First-principles data

We ran r2SCAN on InScY2N4 (Cmmm) (-3% strain applied along the [010] axis) and found that its energy relative to the unstrained cell is 10.18 meV/atom and its uniaxial stress, positive in tension is -8.256 GPa. We ran r2SCAN on Ga2Ag2SSe3 (C2) (remark: without LO-TO splitting) and found that its highest zone-center phonon frequency is 338 cm-1. When CdMgS2 (P4/mmm) (at the lattice parameters of MgCdSe2) is calculated with r2SCAN, the lowest optical phonon at the zone centre (negative if imaginary) is 31.99 cm⁻¹. When Bi2AuHgAs2 (Pm) is calculated with optB86b-vdW (remark: doubtful), the density of states within about 0.2 eV of the Fermi level is 0.370 states/eV per atom. We ran DSH+SOC on AuNaRb3ICl2 (Pm) (under +1.5% shear between [100] and [010]) and found that its calculated smallest direct gap is 4.803 eV. When antiperovskite SnCa3O is calculated with vdW-DF2, the calculated band gap is 0.0 eV. We ran MACE-MPA-0 (machine-learned potential) on CaB2C2 (Pnnm) and found that its formation energy is -0.3 eV/atom. We ran OFR2 on Ni3Zn (Pm-3m) and found that its density of states within about 0.2 eV of the Fermi level is 0.843 states/eV per atom, its mean Fermi velocity is 2.878 10⁵ m/s, its spin polarisation near the Fermi level is -45.25 % and its largest spin moment on one atom is 0.447 μB.